DFT results

compound & space group & functional & result \\
\hline
monoclinic barium zinc molybdenum fluoride (BaZnMoF$_7$) & P2$_1$/c & DFT-HSE06 & maximum absolute local magnetic moment on Mo (atomic-sphere integration) 1.71 Bohr magnetons \\
CuAuF4 & I4/mcm & DFT-HSE06 & maximum absolute local magnetic moment on Cu (atomic-sphere integration) 0.75 Bohr magnetons; maximum absolute local magnetic moment on Au (atomic-sphere integration) 0.49 Bohr magnetons \\
triclinic CrTa$_2$O$_5$N & P1 & DFT-HSE06 & maximum absolute local magnetic moment on Cr (atomic-sphere integration) 2.47 Bohr magnetons \\
NaIn2UCl6 & R3 & DFT-HSE06 & maximum absolute local magnetic moment on U (atomic-sphere integration) 2.71 Bohr magnetons \\
BaBi7Ti6O24 & P1 & DFT-HSE06 & maximum absolute local magnetic moment on O (atomic-sphere integration) 0.26 Bohr magnetons \\
monoclinic thallium tungsten fluoride (Tl$_3$WF$_6$) & C2/m & DFT-HSE06 & maximum absolute local magnetic moment on W (atomic-sphere integration) 1.48 Bohr magnetons \\
rhombohedral copper nickel manganese oxide (Cu$_2$NiMn$_3$O$_8$) & R$\bar{3}$m & DFT-HSE06 & maximum absolute local magnetic moment on Mn (atomic-sphere integration) 2.91 Bohr magnetons; maximum absolute local magnetic moment on Ni (atomic-sphere integration) 1.68 Bohr magnetons; maximum absolute local magnetic moment on Cu (atomic-sphere integration) 0.23 Bohr magnetons; maximum absolute local magnetic moment on O (atomic-sphere integration) 0.11 Bohr magnetons \\
triclinic potassium vanadium selenide (K$_2$VSe$_3$) & P$\bar{1}$ & DFT-HSE06 & maximum absolute local magnetic moment on V (atomic-sphere integration) 0.79 Bohr magnetons \\